Simulation summary

DFT-HSE06 run on lithium barium phosphide (LiBaP) (P6₃/mmc), (112̄0) facet, 4.5 Å thick film finished: calculated minimum direct band gap = 0.698 eV
HISS run on hafnium platinum selenide (Hf₆PtSe₂) (P6̄2m), (101̄0) facet, 12.8 Å thick film finished: work function Φ = 3.89 eV
DFT-PBEsol run on hafnium iridium germanide (HfIrGe) (P6₃mc), (101̄0) facet, 11.0 Å thick film (remark: doubtful: the cells may differ in a second way, such as a distortion that only some of them made, so their differences needn't come from the stated change) finished: work function Φ = 4.81 eV
DFT-PBEsol run on V-Fe-Pt compound V₂FePt₃ (Cmmm), (010) facet, 17.0 Å thick film (remark: not the ground state; doubtful) finished: DOS near EF (about ±0.2 eV) = 1.087 states/eV per atom, spin polarisation in the vicinity of the Fermi level = -6.74 %, max. atomic spin moment ms = 2.368 μB
DFT-r2SCAN run on calcium yttrium aluminum oxide (CaY₂AlO) (P4/mmm), Y_{Al}× defect, periodic cell with 30 atoms finished: average nearest-neighbor outward relaxation at the defect site = 0.046 Å, displacement d_max of the most displaced host atom = 0.093 Å
r2SCAN+D3(BJ)-ATM run on Ga₂AlAsSe₃ (Cm) finished: average volume per atom = 24.2 A^3/atom
DFT-PBEsol run on HfZr2TiSi8 (Amm2), Ta substituting for Zr, 1 in 8 finished: DOS near EF (about ±0.4 eV) = 0.296 states/eV per atom
DFT-PBEsol run on magnesium lanthanum arsenide (Mg₂LaAs₂) (P3̄m1) finished: lowest ω_opt(Γ) (< 0 if imaginary) = 118.8 cm^-1
DFT-r2SCAN run on Ni-Au-Cu-In compound Ni₅AuCu₂In₄ (P3m1), Zn_{Cu} defect (next to 3 Au, 5 In and 6 Ni), 1 out of 6 finished: lattice parameter along the a axis = 4.248 Å, lattice parameter c = 11.34 Å, ⟨d⟩ from the doped site to its 14 NNs = 2.903 Å, ΔV/V (per-atom volumes) = 1.302 %
DFT-PBEsol run on La-Ru-Sn compound La₃Ru₂Sn₇ (P2/m), Al_{Sn} defect (site 2 of 4), 1 out of 14 finished: DOS near EF (about ±0.4 eV) = 0.653 states/eV per atom
DFT-HSE06 run on Ti₆Cr₂C₃N₅ (P1), Vac_{C}× defect (site 1 of 3), 32-atom supercell, elemental reference states (remark: doubtful: it includes the strain energy of another functional's geometry) finished: defect formation enthalpy ΔHf = 1.13 eV
HSE12 run on PdCuBr6 (C2/m), sheet, 1 layer finished: max. atomic spin moment ms = 0.621 μB
PBEsol+DMFT run on CrTi2Te4, (110) film, about 7 Å thick (on the ordered crystal's own axes) finished: largest screened d-shell local moment in the paramagnetic phase = 4.057 μB, maximum equal-time d-shell moment = 4.178 μB
WC run on niobium tungsten germanide (NbWGe₄) (C2/m), (110) facet, 12.4 Å thick film finished: DOS near EF (about ±0.2 eV) = 0.482 states/eV per atom
rMS-RPBEl run on Pd5Cu5B2 (F-43m) finished: DOS near EF (about ±0.4 eV) = 0.316 states/eV per atom
DFT-HSE06 run on InGa₂AsSb₂ (Cm), (010) facet, 8.6 Å thick film finished: calculated Eg = 1.41 eV
BEEF-vdW run on rock-salt PbSe (Fm-3m), neutral Se vacancy, 32-atom cell, Pb-rich (remark: doubtful: it includes the strain energy of another functional's geometry) finished: defect formation enthalpy ΔHf = 1.15 eV
DFT-r2SCAN run on Al₇P₄Sb₂As (P1) finished: directionally averaged hole effective mass (harmonic mean) = 0.401 m0, G_Hill = 44.52 GPa, Young's modulus (Voigt–Reuss–Hill average) = 111.9 GPa, ΔH_mix relative to Al₇P₄Sb₃ (R3) and Al₇P₄As₃ (R3) = 5.828 meV atom⁻¹, polycrystalline Poisson's ratio ν (Hill average) = 0.257, empirically estimated Vickers hardness = 6.722 GPa
DFT-r2SCAN run on titanium ruthenium aluminum carbide (Ti₅RuAlC₃) (R3m), Si_{C} defect (site 3 of 3), 1 out of 12 finished: substitution energy = 3.83 eV
HISS run on ordered Sn₀.₈Ge₀.₂S₀.₈Se₁.₂ (Cm), freestanding sheet, 1-layer slab finished: electron effective mass = 0.35 m0
DFT-r2SCAN run on Sc6Ge2PTe3 (C2/m), neutral Sc vacancy (site 1 of 2), 36-atom cell finished: DOS near EF (about ±0.4 eV) = 0.226 states/eV per atom
DFT-PBEsol run on Fe-Co compound Fe₃Co₂ (I4/mmm), (001) facet, 21.1 Å thick film finished: γ_surf = 3.00 J m⁻²
HSE06+D3(BJ) run on Ge₃As₂P (C2/m) finished: calculated minimum direct band gap = 1.096 eV, directionally averaged hole effective mass (harmonic mean) = 0.303 m0
DFT-PBEsol run on TaPO5 (P4/nmm), neutral Ta vacancy, 28-atom cell, from the pure elements finished: defect formation enthalpy ΔHf = 19.34 eV
DFT (LDA) run on Fe-Rh-Ni compound FeRhNi₂ (I4/mmm) finished: DOS near EF (about ±0.2 eV) = 1.187 states/eV per atom, average Fermi velocity = 2.211 10⁵ m/s, spin polarisation in the vicinity of the Fermi level = -30.88 %, max. atomic spin moment ms = 2.717 μB
PET-OMat-S (machine-learned potential) run on V-W-Sn compound VWSn (I4/mmm), (110) facet, 6.7 Å thick film finished: γ_surf = 1.78 J m⁻²
revPBE0 run on CaSeO₄ (Cmce), S_{O} defect (site 1 of 3), 1 out of 16 finished: calculated widest gap in the density of states around EF = 5.285 eV, calculated HOMO-LUMO energy gap ΔEHL = 5.285 eV
r2SCAN+SOC run on tantalum titanium carbide (Ta₂TiC₃) (P3̄m1), N_{C} defect (site 4 of 4), 1 out of 24 finished: DOS near EF (about ±0.4 eV) = 0.275 states/eV per atom
PBEsol+D3 run on GaAl₂P₂As (Cm), Vac_{P}× defect (next to 2 Al and 2 Ga), 36-atom supercell, elemental reference states (remark: doubtful: it includes the strain energy of another functional's geometry) finished: defect formation enthalpy ΔHf = 3.75 eV
MS1 run on InVO₄-I, Zr_{V} defect (site 1 of 2), 1 out of 4 finished: net spin magnetization integrated over the cell = 1 μB, max. atomic spin moment ms = 0.438 μB
DFT-r2SCAN run on RuFeAl2 (Fm-3m), (110) surface, 4.1 Å film finished: magnetic moment = 0.87 Bohr magnetons per atom
HISS run on scandium sulfide (Sc₆S₅) (C2/m), (110) facet, 10.3 Å thick film finished: work function Φ = 2.88 eV